First-principles data

## (101̄0) ScIrSn surface in P6̄2m, 6.5 Å thick film
BEEF-vdW results
DOS within ~0.2 eV of EF: 0.747 states/eV per atom